formula  space group  method  result
Fe2IrPt6  Fmmm  r2SCAN  D(EF) with spin-orbit interaction 0.66 per eV per atom; atomization energy per atom with SOC 5.37 eV per atom
Al6 Nb1 Ta1  P4/mmm  r2SCAN  avg. Bader vol. (Ta) 24.0 Å³; avg. Bader vol. (Nb) 20.9 Å³; avg. Bader vol. (Al) 13.4 Å³